| Formula | Symmetry | Case | Functional | Remark | Result |
|---|---|---|---|---|---|
| NaLiZnO₂ | C2/m | (100) facet, 21.1 Å film | HSE | - | calculated VBM–CBM gap 3.4 eV |
| Al4GaP2As3 | Cm | - | r2SCAN+D3(BJ) | doubtful: it includes the strain energy of another functional's geometry | heat of formation -0.6 eV per atom |
| Mg₂Y | I4₁/amd | (001) facet, 13.8 Å film | mBEEF | - | electronic DOS in a window of about ±0.2 eV centered on the Fermi energy 0.930 states/eV per atom |
| BaFe₂Ga₅ | C2/m | - | PBEsol+DMFT | - | highest long-lived on-site d-electron moment in the paramagnetic (PM) phase 0.880 μB; maximum instantaneous local moment of a d shell 1.905 μB; m*/m_band 1.837 |
| PtNi₃ | R3̄m | (112̄0) facet, 3.9 Å film | HSE | - | magnetization M 0.9 μ_B/atom |
| Sc6Ir5Pt | Cmmm | neutral Sc-on-Ir antisite (site 3 of 3), 36-atom cell | r²SCAN | - | average outward movement of the atoms coordinating the defect site 0.027 Å; maximum host-atom displacement Δr_max 0.126 Å |
| Ta2NbSe6H3 | Cm | - | HSE06+D3 | - | volume per atom 17 Å³ per atom |
| VNbO4 | C2/m | (110) surface, 11.0 Å film | SevenNet-l3i5 (machine-learned potential) | - | E_surf 0.6 J m-2 |